Calculations on a Pd-on-C substitution in 4H-carborundum (4H polytype, C(h) site, q = 0) with r2SCAN yield an on-site IFC of Pd (softest axis) of 14.3 eV/Å², an on-site IFC of Pd (intermediate axis) of 15.3 eV/Å² and a Pd self-force constant along the stiffest principal axis of 23.7 eV/Å².